## NaZnSO4F [C2/c, monoclinic], neutral Na vacancy (V_Na), 32-atom supercell, elemental reference states
r2SCAN+D4 results
defect formation energy: 5.74 eV